Calculated properties

formula; symmetry; case; method; remark; result
MgLaNiAl; Cmc2_1, no. 36; -; PBEsol+DMFT; -; "highest long-lived on-site d-electron moment in the paramagnetic (PM) phase 0.031 μ_B; max. instantaneous d moment 0.954 μ_B; quasiparticle mass enhancement 1.055"
HfSnS3Se; P-1, no. 2; As_S (site 1 of 3), substitution level 1/12; r²SCAN+rVV10; -; "total spin magnetic moment of the cell 0.972 μ_B; highest spin magnetic moment among all atomic sites 0.347 μ_B"
Mg3Ga13; Amm2, no. 38; -; SOGGA11; -; density of states within about 0.4 eV of the Fermi energy 0.365 states/eV per atom
MgCu2In; -; (110) film, about 11 Å thick, with Ag for the outermost Cu; r²SCAN; doubtful; workfunction 4.32 eV
Ti4TaRu(010) slab; C2/m, no. 12; thickness t = 8.9 Å; r²SCAN; -; density of states within about 0.2 eV of the Fermi energy 1.192 states/eV per atom
Zr3Pd5; P4/mmm, no. 123; -; r²SCAN; -; "unit-cell edge length a 3.462 Å; unit-cell edge length c 11.72 Å; density ρ 9.525 g/cm³; mean distance to the closest neighbouring atom 2.796 Å; minimum interatomic distance 2.758 Å"
Zn4S3Te; Cm, no. 8; -; PBEsol; -; "absorption edge at α = 10 μm⁻¹ 2.998 eV; reflectivity R(λ = 589 nm) 24.85 %; real part of the complex refractive index at 589 nm 2.983; imaginary refractive index (589 nm) 0.113; real part of the complex refractive index at 193 nm 1.828; imaginary refractive index (193 nm) 2.403"
LuNi; Pnma; (010) surface, 8.0 Å film; r²SCAN; -; workfunction 3.68 eV